Computed values

compound; system; method; remark; result
amorphous Si₃N₄ (NH₂: 4.3 nm⁻², NH: 4.3 nm⁻²); "surface Si atom (bonded to 4 N, and to N of the adsorbate; 1.7 Å below the adsorbate-free surface's top heavy atom) beside intact adsorbed N2H4, at a coverage of 0.86/nm²"; HSE06 ΔSCF on r²SCAN+rVV10 geometries; "its lab check passed, but had no case like this; one small patch, and a learned potential made the glass; the surface is metastable, as it has a lower form"; "core-level Si 2p3/2 binding energy (from the vacuum level of the adsorbate-free surface, calibrated to one measured line) 105.44 eV; core-level Si 2p3/2 binding-energy shift (relative to the substrate's own line) 0.17 eV"
substrate-free ZrO₂ film with a thickness of 8 cation layers, cut parallel to the (011) plane of the polar Pca21 crystal; c-axis polarization, per 38 Å² cell: 2 extra OH⁻ on the positive side, 2 extra H⁺ on the negative side; LDA on r²SCAN+rVV10 geometries; "not checked against measurements; includes the effect of the field from its faces' net charge"; "excess energy per surface area (mean of both faces, relative to the crystal and free H2O at 0 K) 0.922 J/m²; energy relative to the bulk monoclinic (P21/c) phase and free H2O at 0 K 312.3 meV per cation"
gas-phase reaction VCp2 → VCp + Cp; -; PBE0-D3(BJ); not checked against measurements; "bond dissociation enthalpy at 298 K 486.8 kJ/mol; reaction entropy at 298 K and 1 bar 206 J/(mol K)"
O vacancy near the interface of a-Al₂O₃ on In₂O₃(001) in the bixbyite (Ia-3) structure; 0.0 Å into the bixbyite In2O3 from interface 1, total charge +2, reaction: H in the O vacancy + H on a nearby anion → the vacancy + H2; r²SCAN; "one path at one site in one model; only H's modes are counted; not checked against measurements"; "zero-point correction to the forward barrier (with hydrogen) -0.073 eV; zero-point correction to the forward barrier (with deuterium) -0.052 eV; zero-point correction to the reverse barrier (with hydrogen) 0.031 eV; zero-point correction to the reverse barrier (with deuterium) 0.022 eV; zero-point correction to the reaction energy (with hydrogen) -0.104 eV; zero-point correction to the reaction energy (with deuterium) -0.074 eV"
P-4m2 phase of Si₃Ge with bismuth substituted for 6.25% of its germanium atoms (7.5×10²⁰ dopants per cm³); neutral dopants arranged periodically in an ordered alloy, fixed undoped r2SCAN cell, without spin-orbit interaction; LAK on r²SCAN geometries; "the same calculation in HSE06 missed its lab check; the sampled k-points may miss some valleys"; "Fermi level above the valence band edge 1.226 eV; optical effective mass of the electrons 0.454 m_e; unscreened plasma energy 1.51 eV"
amorphous HfO₂ with a surface F density of 6.7 nm⁻²; "reaction BuSH → SBu* + H* (by S-H scission; BuSH = butanethiol), 10 Pa gas pressure, 1.19 nm² cell"; transition-state theory on r²SCAN+rVV10; "this method missed its lab check on sticking probabilities; includes a rearrangement of the surface; one patch of a glass that a learned potential made; the product can fall back, so it assumes a further step that takes 1 s; the slab has a lower form; with estimated vibrations"; "log10 of the net rate per site in s⁻¹, ignoring competing reactions (150 °C) -10.6; log10 of the net rate per site in s⁻¹, ignoring competing reactions (250 °C) -10.0; log10 of the net rate per site in s⁻¹, ignoring competing reactions (350 °C) -10.6; log10 of the net rate per site in s⁻¹, ignoring competing reactions (450 °C) -11.1"
gallium mononitride (GaN); defect pair of an interstitial H atom and a F atom occupying a N lattice site, charge +1, atom: F with 2 Ga at 1.93 to 1.94 Å, part of the defect; r²SCAN; -; Bader charge of F (ground state) -0.82 e
amorphous form of InGaZnO₄; "H atom (neighbours Ga at 1.68 Å (which has 4 O), In at 2.07 Å (5 O); nearest O at 2.48 and 2.50 Å) at an O vacancy holding two H (charge +2; as one H on metal and a hydroxyl; the missing O was bonded to 2 In, 1 Ga and 1 Zn; nearest metals Ga at 2.0 Å, In at 2.2 Å, Zn at 2.5 Å, In at 2.5 Å and Zn at 3.2 Å)"; r²SCAN; "such values missed their lab check, which had only other elements; a learned potential made the glass"; "quadrupole coupling C_Q of ²H 0.046 MHz; field-gradient asymmetry η 0.63"